Q: What does r2SCAN with semicore states give for amorphous In-Zn oxide (In:Zn = 2:1) (defect-free) (remark: such values missed their lab check, which had only other elements; a learned potential made the glass)?
A: The site- and sample-averaged magnitude of the quadrupolar coupling C_Q for ¹¹⁵In (8 quenched samples) is 214 MHz, the lower end of the range of mean ¹¹⁵In C_Q magnitudes across 8 quenched samples is 200 MHz, the ¹¹⁵In NMR quadrupolar coupling C_Q (mean absolute value, maximum over 8 melt-quench models) is 240 MHz and the 1σ configurational spread of the mean ¹¹⁵In quadrupole coupling magnitude C_Q among 8 quenched configurations is 13 MHz.

Q: What does r2SCAN give for the 40 In atoms in amorphous In-Ga-Zn oxide (In:Ga:Zn = 5:1:3) (defect-free, quenched sample 6) (remark: such values missed their lab check, which had only other elements; a learned potential made the glass)?
A: The absolute indium-115 quadrupolar coupling C_Q averaged over all indium atoms is 196 MHz, the magnitude of the ¹¹⁵In quadrupole coupling constant C_Q averaged over the 20 atoms with 5 O nearest neighbors is 217 MHz and the magnitude of the ¹¹⁵In quadrupole coupling constant C_Q averaged over the 20 atoms with 6 O nearest neighbors is 176 MHz.